| Crystal | Case | Theory | Remark | 0 K thermochemical limit for the reaction [eV] |
|---|---|---|---|---|
| the gas-phase dissociative ionization e⁻ + SiCl2(OtBu) → SiCl(OtBu)⁺ + Cl + 2 e⁻ | - | PBE0-D3(BJ)//ωB97X-D3(BJ) | not checked against measurements | 11.45 |
| dissociative electron capture by Fe(NO) to form Fe + NO⁻ in the gas phase | - | PBE0-D3(BJ)//ωB97X-D3(BJ) | not checked against measurements; a ground state's spin is unsure | 1.16 |
| the gas-phase ion-pair formation e⁻ + GeMeCl2 → GeCl2⁻ + CH3⁺ + e⁻ | - | ωB97M-V//ωB97X-D3(BJ) | not checked against measurements | 9.53 |
| the gas-phase ion-pair formation e⁻ + SiCl2(NH3) → SiCl2⁻ + NH3⁺ + e⁻ | - | CCSD(T)//ωB97X-D3(BJ) | not checked against measurements | 9.81 |
| gas-phase ion-pair formation e⁻ + IrCp(CO)(PH3) → Ir(CO)(PH3)⁺ + Cp⁻ + e⁻ | - | r2SCAN-D4//ωB97X-D3(BJ) | not checked against measurements | 9.76 |
| gas-phase ion-pair formation e⁻ + AlMe(OSiMe3) → Al(OSiMe3)⁺ + CH3⁻ + e⁻ | - | ωB97M-V//ωB97X-D3(BJ) | not checked against measurements | 9.84 |
| gas-phase negative ion formation via e⁻ + InBr₂I → InBrI⁻ + Br | - | B2GP-PLYP-D3(BJ)//ωB97X-D3(BJ) | not checked against measurements | -0.20 |
| gas-phase ion-pair formation e⁻ + W(CO)5(CNMe) → W(CO)5⁺ + CNMe⁻ (as loosely held pieces) + e⁻ | CNMe: methyl isocyanide | ωB97M-V//ωB97X-D3(BJ) | not checked against measurements; far from the other functionals | 10.24 |
| electron-induced dipolar dissociation of gaseous PdH₂ into H⁻ and PdH⁺ | - | CCSD(T)//ωB97X-D3(BJ) | not checked against measurements; a species has a lower, rearranged form | 8.87 |
| gas-phase reaction e + Sb(CF₃) → CF₃⁺ + Sb + 2e | - | B2GP-PLYP-D3(BJ)//ωB97X-D3(BJ) | not checked against measurements | 11.05 |
| the gas-phase dissociative ionization e⁻ + InMe(NEtMe) → In(NEtMe)⁺ + CH3 + 2 e⁻ | - | PBE0-D3(BJ)//ωB97X-D3(BJ) | not checked against measurements | 7.49 |
| gas-phase DEA channel Mo(O₂CH)₃ + e⁻ → Mo(O₂CH)₂⁻ (rearranged) + O₂CH | - | PBE0-D3(BJ)//ωB97X-D3(BJ) | not checked against measurements; a ground state's spin is unsure | 3.22 |
| gas-phase dissociative electron attachment e⁻ + WCl5(NHMe2) → WCl4(NHMe2)⁻ + Cl | - | ωB97M-V//ωB97X-D3(BJ) | not checked against measurements; far from the other functionals | 0.44 |
| dissociative electron ionisation of an isolated Mo(CO)₄(PF₃) molecule into Mo(CO)₃(PF₃)⁺, neutral CO and 2 outgoing electrons | - | PBE0-D3(BJ)//ωB97X-D3(BJ) | not checked against measurements | 9.88 |
| the gas-phase dissociative ionization e⁻ + CoCl2(OH) → CoCl(OH)⁺ + Cl + 2 e⁻ | - | PBE0-D3(BJ)//ωB97X-D3(BJ) | not checked against measurements | 11.94 |
| the gas-phase dissociative ionization e⁻ + ZrCl4(NCMe) → ZrCl4 + MeCN⁺ + 2 e⁻ | NCMe: acetonitrile | PBE0-D3(BJ)//ωB97X-D3(BJ) | not checked against measurements | 12.49 |
| ion-pair production in the gas phase (e + TeH(SiH₃) → SiH₃⁺ + TeH⁻ + e) | - | ωB97M-V//ωB97X-D3(BJ) | not checked against measurements | 8.63 |
| gas-phase negative ion formation via e⁻ + CaCl₂ → CaCl⁻ + Cl | - | PBE0-D3(BJ)//ωB97X-D3(BJ) | not checked against measurements | 3.71 |
| the gas-phase dissociative electron attachment e⁻ + PtO2 → PtO + O⁻ | - | PBE0-D3(BJ)//ωB97X-D3(BJ) | not checked against measurements | 3.10 |
| gas-phase dissociative electron attachment e⁻ + IrCp(CO)(OH2) → Ir(CO)(OH2) + Cp⁻ | - | B2GP-PLYP-D3(BJ)//ωB97X-D3(BJ) | not checked against measurements | 1.20 |
| dissociative electron ionisation of an isolated FeBr(CO)₄ molecule into FeBr(CO)₃⁺, neutral CO and 2 outgoing electrons | - | PBE0-D3(BJ)//ωB97X-D3(BJ) | not checked against measurements | 8.87 |
| dissociation of an isolated ClCO molecule into CO and Cl⁻ upon capture of a free electron | - | PBE0-D3(BJ)//ωB97X-D3(BJ) | not checked against measurements | -2.84 |
| gas-phase ion-pair formation e⁻ + InMe2(NHtBu) → InMe(NHtBu)⁺ + CH3⁻ + e⁻ | - | ωB97M-V//ωB97X-D3(BJ) | not checked against measurements | 8.55 |
| the gas-phase dissociative ionization e⁻ + Ru(cod) → Ru + cod⁺ + 2 e⁻ | cod: 1,5-cyclooctadiene | B2GP-PLYP-D3(BJ)//ωB97X-D3(BJ) | not checked against measurements; an atom's spin-orbit lowering may be too small | 11.95 |
| the gas-phase dissociative ionization e⁻ + MoH2F4 → MoH2F3 + F⁺ + 2 e⁻ | - | r2SCAN-D4//ωB97X-D3(BJ) | not checked against measurements | 21.55 |
| dissociation of an isolated MoH₂ molecule into MoH and H⁻ upon capture of a free electron | - | PBE0-D3(BJ)//ωB97X-D3(BJ) | not checked against measurements | 1.72 |
| gas-phase ion-pair formation e⁻ + Zr(MeCp)2Me(OMe) → Zr(MeCp)Me(OMe)⁺ + MeCp⁻ + e⁻ | - | PBE0-D3(BJ)//ωB97X-D3(BJ) | not checked against measurements | 7.95 |
| gas-phase negative ion formation via e⁻ + SiHBrI → SiHBr⁻ + I | - | CCSD(T)//ωB97X-D3(BJ) | not checked against measurements | 0.51 |
| gas-phase ion-pair formation e⁻ + 4-ClC6H4NH2 → C6H6N⁺ (SMILES Nc1cc[c]cc1) + Cl⁻ + e⁻ | parent molecule: 4-chloroaniline | CCSD(T)//ωB97X-D3(BJ) | not checked against measurements | 8.33 |
| dissociative electron ionisation of an isolated W(CO)₄(PH₃) molecule into W(CO)₃(PH₃)⁺, neutral CO and 2 outgoing electrons | - | PBE0-D3(BJ)//ωB97X-D3(BJ) | not checked against measurements | 9.63 |
| gas-phase ion-pair formation e⁻ + MoMeF5 → MoMeF4⁺ + F⁻ + e⁻ | - | B2GP-PLYP-D3(BJ)//ωB97X-D3(BJ) | not checked against measurements; a ground state's spin is unsure | 9.10 |
| electron-induced dipolar dissociation of gaseous Ir(O)H into O⁻ and IrH⁺ | - | ωB97M-V//ωB97X-D3(BJ) | not checked against measurements | 11.83 |